DFT results

Crystal; Symmetry; System; Functional; Remark; Result
MoPt2-type VPt2 (0 1 0) surface; -; 7.6 Å thin film; PBEsol; -; workfunction 4.87 eV
Si5GeSn4; R3m; substitutional phosphorus on the silicon site (site 4 of 5), P doping level: 6.67%; PBEsol; -; "lattice constant a 4.179 Å; c 50.96 Å; ⟨d_NN⟩ (dopant site, 4-fold coordination) 2.524 Å; ΔV/V (per-atom volumes) -0.294 %"
Mo2Re; Fmmm; -; PET-OMat-S (machine-learned potential); without LO-TO splitting; highest optical phonon frequency at Γ 227 cm^-1
H5AsP2O10; P-1; -; r2SCAN+D3(BJ); -; mean P–neighbor distance (4 nearest neighbors) 1.536 Å